First-principles data

Crystal	System	Method	Remark	Result
free pair of neutral niobium and osmium atoms	lowest-energy state found, zero impact parameter, as a function of c.m. collision energy	scalar-relativistic MP2	not checked against measurements; lacks spin-orbit coupling, which matters here; far from CCSD(T), as second order isn't enough	minimum interatomic separation R_min in a collision at 1 eV 1.557 Å; minimum interatomic separation R_min in a collision at 3 eV 1.533 Å; minimum interatomic separation R_min in a collision at 10 eV 1.466 Å; minimum interatomic separation R_min in a collision at 30 eV 1.344 Å
free pair of neutral molybdenum and tantalum atoms	lowest-energy state found, zero impact parameter, as a function of c.m. collision energy	scalar-relativistic Hartree-Fock	not checked against measurements; lacks spin-orbit coupling, which matters here	minimum interatomic separation R_min in a collision at 3 eV 1.933 Å; minimum interatomic separation R_min in a collision at 10 eV 1.633 Å; minimum interatomic separation R_min in a collision at 30 eV 1.399 Å; minimum interatomic separation R_min in a collision at 100 eV 1.156 Å
free pair of neutral fluorine and cesium atoms	lowest-energy state found, zero impact parameter, as a function of c.m. collision energy	scalar-relativistic LDA	not checked against measurements	minimum interatomic separation R_min in a collision at 1 eV 1.540 Å; minimum interatomic separation R_min in a collision at 3 eV 1.483 Å; minimum interatomic separation R_min in a collision at 10 eV 1.349 Å; minimum interatomic separation R_min in a collision at 30 eV 1.168 Å; minimum interatomic separation R_min in a collision at 100 eV 0.944 Å; minimum interatomic separation R_min in a collision at 300 eV 0.724 Å
an isolated pair of neutral B and Tl atoms	lowest electronic state found, head-on collision, by centre-of-mass energy	scalar-relativistic LDA	not checked against measurements; lacks spin-orbit coupling, which matters here	minimum interatomic separation R_min in a collision at 1 eV 1.615 Å; minimum interatomic separation R_min in a collision at 3 eV 1.523 Å; minimum interatomic separation R_min in a collision at 10 eV 1.343 Å; minimum interatomic separation R_min in a collision at 30 eV 1.119 Å; minimum interatomic separation R_min in a collision at 100 eV 0.861 Å
free pair of neutral nitrogen and silicon atoms	lowest-energy state found, zero impact parameter, as a function of c.m. collision energy	scalar-relativistic Hartree-Fock	not checked against measurements	minimum interatomic separation R_min in a collision at 1 eV 1.312 Å; minimum interatomic separation R_min in a collision at 3 eV 1.247 Å; minimum interatomic separation R_min in a collision at 10 eV 1.121 Å; minimum interatomic separation R_min in a collision at 30 eV 0.955 Å; minimum interatomic separation R_min in a collision at 100 eV 0.706 Å; minimum interatomic separation R_min in a collision at 300 eV 0.4844 Å
an isolated pair of neutral Co and Sr atoms	lowest electronic state found, head-on collision, by centre-of-mass energy	scalar-relativistic MP2	not checked against measurements; less sure, as one determinant describes the pair poorly; far from CCSD(T), as second order isn't enough	minimum interatomic separation R_min in a collision at 1 eV 1.652 Å; minimum interatomic separation R_min in a collision at 3 eV 1.558 Å
free pair of neutral helium and sulfur atoms	lowest-energy state found, zero impact parameter, as a function of c.m. collision energy	scalar-relativistic Hartree-Fock	not checked against measurements	minimum interatomic separation R_min in a collision at 1 eV 1.892 Å; minimum interatomic separation R_min in a collision at 3 eV 1.389 Å; minimum interatomic separation R_min in a collision at 10 eV 0.952 Å; minimum interatomic separation R_min in a collision at 30 eV 0.738 Å; minimum interatomic separation R_min in a collision at 100 eV 0.526 Å; minimum interatomic separation R_min in a collision at 300 eV 0.3408 Å
free pair of neutral cesium and hafnium atoms	lowest-energy state found, zero impact parameter, as a function of c.m. collision energy	scalar-relativistic ωB97M-V	not checked against measurements; lacks spin-orbit coupling, which matters here	minimum interatomic separation R_min in a collision at 1 eV 2.519 Å; minimum interatomic separation R_min in a collision at 3 eV 2.246 Å; minimum interatomic separation R_min in a collision at 10 eV 1.922 Å; minimum interatomic separation R_min in a collision at 30 eV 1.619 Å; minimum interatomic separation R_min in a collision at 100 eV 1.290 Å
free pair of neutral cesium and iridium atoms	lowest-energy state found, zero impact parameter, as a function of c.m. collision energy	scalar-relativistic Hartree-Fock	not checked against measurements	minimum interatomic separation R_min in a collision at 300 eV 1.032 Å; minimum interatomic separation R_min in a collision at 1000 eV 0.772 Å; minimum interatomic separation R_min in a collision at 3000 eV 0.568 Å
an isolated pair of neutral He and Hf atoms	lowest electronic state found, head-on collision, by centre-of-mass energy	scalar-relativistic CCSD(T)	not checked against measurements	minimum interatomic separation R_min in a collision at 300 eV 0.4669 Å; minimum interatomic separation R_min in a collision at 1000 eV 0.2947 Å; minimum interatomic separation R_min in a collision at 3000 eV 0.1816 Å
free pair of neutral indium and cesium atoms	lowest-energy state found, zero impact parameter, as a function of c.m. collision energy	scalar-relativistic MP2	not checked against measurements	minimum interatomic separation R_min in a collision at 1000 eV 0.741 Å; minimum interatomic separation R_min in a collision at 3000 eV 0.533 Å
free pair of neutral gallium and xenon atoms	lowest-energy state found, zero impact parameter, as a function of c.m. collision energy	scalar-relativistic LDA	not checked against measurements	minimum interatomic separation R_min in a collision at 1 eV 2.355 Å; minimum interatomic separation R_min in a collision at 3 eV 2.095 Å; minimum interatomic separation R_min in a collision at 10 eV 1.770 Å; minimum interatomic separation R_min in a collision at 30 eV 1.467 Å; minimum interatomic separation R_min in a collision at 100 eV 1.147 Å; minimum interatomic separation R_min in a collision at 300 eV 0.897 Å